DFT results

Within DFT-PBEsol, a (110) slab of In4AgLa5 (P4/mmm) (7.8 Å slab) is found to have a density of states within about 0.2 eV of the Fermi level of 1.252 states/eV per atom. A neutral vacant rhodium site (site 3 of 3) in SnRh5 (Cmmm) (Rh-rich environment, 36 atoms per supercell) was studied in DFT-r2SCAN, where its formation energy equals 1.62 eV. Within DFT-r2SCAN, MoWTe4 (Cmm2) (remark: doubtful) is found to have a hole mass (harmonic mean over directions) of 1.458 m_e. Al2VTi (I4/mmm) was studied in DFT-PBEsol, where its computed band gap equals 0.00 eV. The (100) surface of La2Sb (I4/mmm) (6.9 Å film) was studied in WC, where its density of states within about 0.2 eV of the Fermi level equals 1.506 states/eV per atom. Within r²SCAN+rVV10+SOC, a (101) slab of Hf4GeSi (P4/mcc) (10.2 Å slab) is found to have a work function of 3.55 eV. PbScBa6O2 (Fm-3m) was studied in vdW-DF, where its formation energy equals -1.23 eV/atom. Substitutional copper on the tungsten site in tetragonal barium tungstate (1-in-4 replacement) was studied in vdW-DF2 (remark: doubtful: it includes the strain energy of another functional's geometry), where its substitution energy equals 12.68 eV.